DFT results

With GLLB-SC, we obtain for antifluorite Na2Se a theoretical difference between the direct and fundamental band gaps (GLLB-SC) of 0.00 eV.